Calculated properties

With RPBE//rev-vdW-DF2, we obtain for the CH3CH2O adsorbate on ruthenium (0001) with ethylbenzene preadsorbed at an areal density of 1.3 nm⁻² (1.59 nm² cell, PhEt: ethylbenzene) (remark: the same calculation in rev-vdW-DF2 missed its lab check on clean surfaces; the clean surface's cell may differ in width) a change in adsorption energy from the clean surface (positive if weaker) of 0.20 eV.